First-principles data

Formula & Symmetry & System & Method & Remark & Result \\
\hline
Al & Fm-3m, No. 225 & [11-2] shear on (111) at fixed hydrostatic p = 8 GPa, other σij relaxed, σ and ε taken with respect to the unsheared state at p & r2SCAN meta-GGA & past the first instability in r2SCAN & ΔH_strain at 17.5% shear strain 56.6 meV per atom; ΔH_strain at 21% shear strain 73.4 meV per atom; ΔH_strain at 24.5% shear strain 88.9 meV per atom \\
GaN & P63mc & wurtzite structure, under a constant hydrostatic pressure of 4 GPa, in tension along [2-1-10], other stresses relaxed, stress and strain counted from the hydrostatic state & r2SCAN meta-GGA & - & H(ε = 15%) − H(ε = 0) in tension 185.8 meV per atom; H(ε = 17.5%) − H(ε = 0) in tension 240.6 meV per atom; H(ε = 20%) − H(ε = 0) in tension 298.3 meV per atom; H(ε = 22.5%) − H(ε = 0) in tension 357.4 meV per atom; H(ε = 23.8%) − H(ε = 0) in tension 388.2 meV per atom; H(ε = 25%) − H(ε = 0) in tension 415.8 meV per atom \\
C & Fd-3m, No. 227 & uniaxial tension along [111] superimposed on a constant hydrostatic pressure of 8 GPa, other stress components relaxed, stress and strain relative to the hydrostatic state & r2SCAN meta-GGA & - & H(ε = 13.2%) − H(ε = 0) in tension 275.1 meV per atom; H(ε = 13.8%) − H(ε = 0) in tension 292.4 meV per atom; H(ε = 14.4%) − H(ε = 0) in tension 312.2 meV per atom; H(ε = 15%) − H(ε = 0) in tension 331.7 meV per atom \\
Si & Fd-3m, No. 227 & (111)[11-2] shear test under a steady hydrostatic tensile preload of 2 GPa, otherwise free to deform, stress and strain zeroed after preloading & r2SCAN meta-GGA & - & ΔH_strain at 42% shear strain 397.5 meV per atom; ΔH_strain at 45.5% shear strain 441.6 meV per atom \\
TaN & P-6m2 & WC-type structure, under a constant hydrostatic tension of 2 GPa, in tension along [2-1-10], other stresses relaxed, stress and strain counted from the hydrostatic state & r2SCAN meta-GGA & - & H(ε = 1%) − H(ε = 0) in tension 1.9 meV per atom; H(ε = 2.5%) − H(ε = 0) in tension 11.7 meV per atom; H(ε = 5%) − H(ε = 0) in tension 45.1 meV per atom; H(ε = 7.5%) − H(ε = 0) in tension 96.7 meV per atom; H(ε = 10%) − H(ε = 0) in tension 163.1 meV per atom; H(ε = 12.5%) − H(ε = 0) in tension 241.4 meV per atom \\
Ta & Im-3m, No. 229 & relaxed [111] tensile loading at a fixed hydrostatic pressure of −2 GPa, stress and strain measured from equilibrium at that pressure & r2SCAN meta-GGA & the structure may change to another form before the highest stress & H(ε = 9.4%) − H(ε = 0) in tension 79.6 meV per atom; H(ε = 10%) − H(ε = 0) in tension 87.4 meV per atom; H(ε = 12.5%) − H(ε = 0) in tension 120.2 meV per atom; H(ε = 15%) − H(ε = 0) in tension 158.2 meV per atom; H(ε = 17.5%) − H(ε = 0) in tension 202.4 meV per atom \\
CoSi₂ & Fm-3m, No. 225 & fluorite-type structure, under a constant hydrostatic pressure of 4 GPa, in shear on (001) along [110], other stresses relaxed, stress and strain counted from the hydrostatic state & r2SCAN meta-GGA & the structure may change to another form before the highest stress; past the first instability in r2SCAN & ΔH_strain at 14.9% shear strain 78.1 meV per atom; ΔH_strain at 15.8% shear strain 85.7 meV per atom; ΔH_strain at 16.6% shear strain 93.3 meV per atom; ΔH_strain at 17.5% shear strain 101.7 meV per atom; ΔH_strain at 21% shear strain 142.7 meV per atom; ΔH_strain at 24.5% shear strain 195.3 meV per atom \\
RuAl & Pm-3m, No. 221 & uniaxial tension along [100] superimposed on a constant hydrostatic pressure of 4 GPa, other stress components relaxed, stress and strain relative to the hydrostatic state & r2SCAN meta-GGA & - & H(ε = 15%) − H(ε = 0) in tension 175.7 meV per atom; H(ε = 16.4%) − H(ε = 0) in tension 203.8 meV per atom; H(ε = 17.5%) − H(ε = 0) in tension 227.0 meV per atom; H(ε = 18.1%) − H(ε = 0) in tension 239.2 meV per atom; H(ε = 18.8%) − H(ε = 0) in tension 251.1 meV per atom; H(ε = 20%) − H(ε = 0) in tension 273.6 meV per atom \\